Calculated properties

crystal & symmetry & system & functional & calculated band gap Eg [eV] \\
\hline
AlZn2PdY4 & R-3m & (10-10) face, 7.2 Å film & HSEsol & 0.00 \\